Calculated properties

formula, symmetry, case, theory, remark, result
SiHN(CH₃)₂* → SiN(CH₃)₂* + H* on the Si-terminated Mo₃Si(110) surface, -, -, r2SCAN+rVV10//rev-vdW-DF2, the same calculation in rev-vdW-DF2 missed its lab check; the top lies below the separated reactants or products, activation energy from the adsorbed reactant 0.23 eV
amorphous SiO2 with 4.1 OH per nm², -, "reaction O-[C5H13O2Si]* + Hf(NMe2)4 → O-Hf(NMe2)3* + [C5H13O2Si]NMe2 (Hf(NMe2)4 = tetrakis(dimethylamido)hafnium) at a full inhibitor layer of trimethoxy(propyl)silane (bound by Si(nPr)(OMe)3 + H* → SiC5H13O2* + CH4O; 2.8 per nm²), less one molecule per cell,, 1.45 nm² cell", HSE06-D3(BJ)//r2SCAN+rVV10, not checked against measurements; one patch of a glass that a learned potential made; the slab has a lower form, "reaction energy before product desorption, relative to the separated reactants 0.02 eV; ΔEr for non-interacting reactants going to non-interacting products -0.54 eV"
gas-phase ligand exchange between ZrCl₄ and Al(CH₃)₃ to form Zr(CH₃)Cl₃ and Al(CH₃)₂Cl, -, -, collision-limit rate theory on PW6B95-D3(BJ)//ωB97X-D3(BJ), "not checked against measurements; no saddle was found, and the real rate may be far lower; a second search found a slower path, over a saddle", common logarithm of an upper bound on the second-order rate coefficient in cm³ molecule⁻¹ s⁻¹ at 100 °C in the infinite-pressure limit -10.4; common logarithm of an upper bound on the second-order rate coefficient in cm³ molecule⁻¹ s⁻¹ at 200 °C in the infinite-pressure limit -10.0; common logarithm of an upper bound on the second-order rate coefficient in cm³ molecule⁻¹ s⁻¹ at 300 °C in the infinite-pressure limit -9.8; common logarithm of an upper bound on the second-order rate coefficient in cm³ molecule⁻¹ s⁻¹ at 400 °C in the infinite-pressure limit -9.6
4H-SiC, P63mc, "Hf on Si's site, 4H polytype, quasi-cubic (k) Si site, neutral, 1e20 defects/cm³, 300 K, relaxation-time approximation", HSE06 (partly with r2SCAN force constants) + T-matrix and Boltzmann transport, "the same calculation in r2SCAN missed its lab check; from a small supercell, whose images affect the defect strongly", frequency at which the cumulative κL reaches 50% of its total 6.1 THz; mean free path below which phonons carry 50% of the heat 85 nm
N in-diffusion saddle point at the (111)-oriented Cu surface, -, "N at 2.0 at./nm², between its strongest binding sites on the surface and within 2.15 Å below it", rev-vdW-DF2, -, largest atomic displacement in the host lattice 0.57 Å; lattice distortion energy of the host 1.04 eV
a single Mo adatom on two layers of pseudomorphic Ru on Rh(111), -, -, GGA-PBEsol, the added element's arrangement is assumed, "adatom–Ru bond length (shortest) at the most stable site 2.34 Å; height h at the preferred adsorption site, above the top atom of the clean surface 1.71 Å; atoms-in-molecules (AIM) charge at the lowest-energy site 0.46 e; absolute value of the Hirshfeld-projected spin moment on the adatom, most stable site 0.00 Bohr magnetons; energy in the hcp hollow less that in the fcc hollow -0.569 eV"
gas-phase ligand exchange SiH2I2 + SiH2Cl2 → SiH2ClI + SiH2ClI, -, -, ωB97X-D3(BJ), -, activation entropy ΔS‡ at 298 K and 1 bar for the singlet pathway from isolated reactants -173.3 J/(mol K); ZPE contribution to ΔH‡ relative to the separated reactants on the singlet surface 1.7 kJ mol⁻¹
gas-phase dissociative electron attachment e⁻ + CH3CHFCH3 → iPr⁻ + F, -, parent molecule: 2-fluoropropane, PBE0-D3(BJ)//ωB97X-D3(BJ), not checked against measurements, thermochemical threshold at 0 K 5.14 eV
near-interface C dangling bond with three Si back-bonds at SiO₂/4H-SiC(11-20), -, "depth 0.9 Å in 4H-SiC, interface 2", HSE, one site in one model; this method failed its lab check, "trap energy ET − EV for the 0/-1 transition, with EV of 4H-SiC 1.94 eV; energy of the 4H-SiC CBM above the 0/-1 transition level 1.20 eV; Et − Ev (0/-1), a-SiO₂ 4.05 eV; (0/-1) charge transition level below the CBM of amorphous SiO₂ 3.42 eV"
amorphous In-Ga-Zn oxide (In:Ga:Zn = 1:1:2), -, "Ga atom (bonded to 4 O; 3.45 Å from the defect) at interstitial H (charge -1; as a hydroxyl; nearest metals Zn at 2.5 Å, Zn at 2.6 Å, Ga at 2.9 Å, In at 3.4 Å and Ga at 3.5 Å)", r²SCAN, "not checked against measurements; a learned potential made the glass; metals trap two of the electrons, and in HSE06 such forms are almost never as stable as charge +1; without the cell's charged background, about 0.2 eV higher per unit of positive charge; with the core hole its sign may differ", "Ga 1s binding energy shift in the initial-state approximation, relative to the Ga mean in the pristine film -0.26 eV; Ga 1s binding energy shift without final-state effects, relative to the same atom in the absence of the defect 0.10 eV"
Si(111) with a full monolayer of OH in on-top sites, -, "surface O atom (bonded to H and Si, and to Hf of the adsorbate; 0.1 Å below the adsorbate-free surface's top heavy atom; one of 2 alike) beside the adsorbed product of the step O-H* + HfCl4 → O-HfCl3* + HCl, areal coverage of 0.87 per square nanometer", r2SCAN ΔSCF on r2SCAN+rVV10 geometries, "its lab check passed, but had no case like this; an idealized termination; the product may have lower forms", O 1s XPS binding energy referred to the vacuum level of the surface before adsorption and calibrated to a single measured peak 537.21 eV
wurtzite GaN with B on 16.7% of the cation sites, -, "(0001) film at 0% biaxial strain, one quasi-random Ga40B8N48 cell", GGA-PBEsol, not checked against measurements, "ε11^S (static, ⊥ c) 10.34; κ33 (static, fixed strain) 12.88"
amorphous HfO2 with 6.7 OH per nm², -, "(1-ethyl-1,4-cyclohexadiene)(ethylbenzene)ruthenium adsorbed, 1.19 nm² cell, gas at 10 Pa", transition-state theory on rev-vdW-DF2//r2SCAN+rVV10, not checked against measurements; crowded by its periodic images; one patch of a glass that a learned potential made, "base-10 logarithm of the equilibrium fractional coverage of the intact adsorbate at 250 °C, without reactions -4.8"
"Zr(NMe2)4 adsorbed on Ge(100)-(2×1), with one Cl on each dimer atom", -, "coverage 0.78 per nm², intact", r2SCAN+rVV10, "the gap nearly closes, so it's sensitive to the cell and method; at best metastable, as a reacted form is lower in r2SCAN+rVV10", net Bader charge of the adsorbate 0.14 e; ΔE_vac on adsorption -0.50 eV
tetragonal P4mm KNbO₃(001) ferroelectric capacitor with Rh(001) electrodes under short-circuit boundary conditions, -, "17 cation planes thick, ending in NbO2, fcc Rh strained to fit the film, abrupt single-domain model", PBEsol on r2SCAN+rVV10 geometries, "the same calculation in r2SCAN+rVV10 missed its lab check; sensitive to the k-mesh; carriers spilled into the film in r2SCAN+rVV10, so barriers and fields reflect a pinned band edge, not the interface; includes any change in the interface's bonding", switching-induced shift of the electron injection barrier (P away from minus toward the electrode) 0.53 eV
"MeSO3H adsorbed on hydroxylated monoclinic ZrO2(-111), with 4.5 bridging OH per nm²", -, molecularly adsorbed at 0.75 per nm², RPBE-D3//r2SCAN+rVV10, "not checked against measurements; at best metastable, as a reacted form is lower in r2SCAN+rVV10; a bond of the surface opens", "energy of adsorption, negative when adsorption is favorable -1.07 eV"
"orthorhombic Hf₀.₅Zr₀.₅O₂ thin film between (111)-oriented TiN electrodes, with 5.6 additional oxygen atoms per square nanometer", -, O atom (bonded to 3 Ti at 2.09 to 2.40 Å and 2 Zr at 2.21 to 2.28 Å; 1.4 Å outside the electrode's outer plane that the polarization points away from) in a stack, r2SCAN ΔSCF, atoms' shifts narrowly missed their lab check; one small model of the interface; the oxide has a head-to-head domain wall; the oxide's binding energies are probably too high, "O 1s CEBE (zero at EF, scale calibrated to one measured line) 531.32 eV"
reaction MoCl₅(g) + 13/4 SiH₂I₂(g) → MoSi₂(s) + 5/4 SiCl₄(g) + 13/2 HI(g), -, -, CCSD(T) with measured sublimation enthalpies and rev-vdW-DF2's formation energy of the solid, -, 298 K reaction enthalpy -2.75 eV
Ru(0001) (clean surface), -, "ordered monolayer of the phosphonic acid C4H11O3P (R-PO(OH)2 → RPO3H* + ½ H2, R = butyl), molecules packed at 3.17 per nm², 1 to a cell", optB88-vdW on rev-vdW-DF2 geometries, not checked against measurements; noisy by about 0.05 eV, work function of the bare surface 5.32 eV
"octafluorocyclobutane adsorbed on TiN(111), with a full layer of O in the places of the next N, and H on one O in three", -, molecularly adsorbed at 1.08 per nm², rev-vdW-DF2, not checked against measurements; an idealized termination, "energy of adsorption, negative when adsorption is favorable -0.36 eV"
gaseous InH(NH3), -, name: amminehydridoindium, binary-encounter-Bethe (BEB) theory on Hartree-Fock orbitals with an ωB97M-V threshold, not checked against measurements, total ionisation cross section σ_ion for 8 eV electrons 0.379 Å²; total ionisation cross section σ_ion for 10 eV electrons 1.26 Å²; total ionisation cross section σ_ion for 12 eV electrons 2.08 Å²; total ionisation cross section σ_ion for 15 eV electrons 3.25 Å²; total ionisation cross section σ_ion for 20 eV electrons 4.81 Å²; total ionisation cross section σ_ion for 30 eV electrons 6.79 Å²
La-doped wurtzite AlN with La on 33.3% of cation sites, -, "(0001) film, +3% biaxial strain, one Al₃₂La₁₆N₄₈ SQS", r2SCAN+rVV10, -, effective coordination number (ECN) of Al 3.8; average length of bonds to Al 1.945 Å; effective coordination number (ECN) of La 4.1; average length of bonds to La 2.398 Å; effective coordination number (ECN) of N 3.0; average length of bonds to N 1.973 Å
B3 aluminium antimonide, -, Ge-for-Al substitution, HSE, -, "shortest Ge–Sb bond length, q = 0 2.72 Å; Ge off-site displacement, q = 0 0.05 Å; shortest Ge–Sb bond length, q = -1 2.70 Å; Ge off-site displacement, q = -1 1.73 Å"
alpha-Al2O3, R-3c, "N on O's site next to N on O's site, charge -1, spin 1/2, about C1 symmetry, nucleus: N with 4 Al at 1.84 to 1.99 Å, part of the defect, 2.61 Å from the atom with the most spin", PBEsol on HSE06 geometries, -, a_iso(¹⁴N) 14.7 MHz; b(¹⁴N) in A∥ = a + 2b 14.6 MHz; quadrupolar coupling constant CQ for nitrogen-14 2.51 MHz; integrated spin magnetization in the atom's Voronoi volume 0.295 electrons